Calculated properties

BaIrGa3 intermetallic (space group Pm-3m); DFT-r2SCAN; imaginary dielectric function ε2 (interband only) at 3 eV 19; imaginary dielectric function ε2 (interband only) at 5 eV 8.3